Computed values

When SmZnGa in P63/mmc is calculated with r²SCAN, the wavelength of the dip in reflectivity is 440 nm and the dip reflectance is 36 %.
We ran r²SCAN on MgHfPdPt in F-43m, #216 and found that its wavelength of the dip in reflectivity is 420 nm and its dip reflectance is 31 %.